Calculated properties

## bare Co(0001) slab, surface Co atom (bonded to 9 Co, and to N of the adsorbate; 0.2 Å above the adsorbate-free surface's top heavy atom; one of 2 alike) beside intact adsorbed SiMe2(NMe2)2, coverage 1.19 per nm²
PBEsol ΔSCF on r2SCAN+rVV10 geometries results
remark: its lab check passed, but had no case like this; about the mean of a spin-split line
binding energy offset of the cobalt 2p3/2 photoemission peak from the substrate's own peak: -0.16 eV